Calculations on N substituting for O adjacent to C substituting for O in monoclinic zirconium dioxide (charge +2, spin 1/2, on the O site with 3 Zr at a mean 2.09 Å and the O site with 3 Zr at a mean 2.09 Å, about C1 symmetry, nucleus: Zr with 6 O at 2.04 to 2.29 Å and 1 C at 2.41 Å, 2.41 Å from the atom with the most spin) with HSE06 (remark: hardly checked against measurements for such a metal; the orbital term is left out, and may be large; the isotropic part lacks core polarization) yield a Zr-91 spin-dipolar hyperfine constant A_dip (A∥ = A_iso + 2A_dip) of -5.08 MHz.